First-principles data

Within r2SCAN, Mg2ZrPd8 [C2/m] is found to have a bare plasma frequency ω$_{pl}$ of 3.35 eV, an rms electron group velocity at E$_F$ of 3.41 ×10⁵ m/s, a ρλ of 18.7 ×10⁻¹⁶ Ω m², a minimum plasma frequency of 2.80 eV, a plasma frequency along the direction where it is highest of 3.75 eV and a ρλ along the most favorable axis of 16.9 ×10⁻¹⁶ Ω m².